| crystal | symmetry | method | remark | energy of mixing from BaAuZn2Ga and SrAuZn2Ga in the I4mm structure [meV/atom] |
|---|---|---|---|---|
| orthorhombic Ga$_3$Zn$_6$Au$_3$Sr$_2$Ba | Fmm2, #42 | MACE-MPA-0 (machine-learned potential) | doubtful | 1.179 |